We ran r²SCAN on NbSi7C8 in Cm and found that its mean atomic volume is 11 A^3/atom.

We ran HSE06@PBE on K2Li2TeSe3 in P3m1 (at 0.5 GPa) and found that its calculated electronic band gap is 1.3 eV.

We ran GGA-PBEsol on Be2CdN2 in P-3m1 (remark: without LO-TO splitting) and found that its highest phonon wavenumber at q = 0 (without LO–TO splitting) is 672 1/cm.

When HgPtSb in P4/nmm (at 1.5 GPa) is calculated with r²SCAN, the calculated electronic band gap is 0.0 eV.

When Ge2TaAsTe5 in P3m1 is calculated with rev-vdW-DF2, the mass per unit volume is 7.071 g/cm3, the nearest-neighbor distance averaged over all atoms is 2.815 Å, the lattice constant a is 3.961 Å, the c-axis lattice parameter is 17.96 Å and the mean distance between the tantalum site and the 6 closest atoms is 2.846 Å.

When CSi3 in P3m1 is calculated with SCAN, the density of states within about 0.2 eV of the Fermi energy is 0.185 states/eV per atom and the mean magnitude of the group velocity on the Fermi surface is 5.070 10⁵ m/s.

We ran DFT-LDA on Ag (+3.6% uniaxial strain along [110]) (remark: doubtful) and found that its E_strain is 5.701 meV/atom.

We ran r²SCAN on MoTiGe4 in P2/c and found that its mass per unit volume is 7.749 g/cm3, its nearest-neighbor distance averaged over all atoms is 2.587 Å, its lattice constant a is 6.115 Å, its b lattice parameter is 4.934 Å, its c-axis lattice parameter is 6.170 Å and its lattice parameter β (conventional cell) is 90.65 °.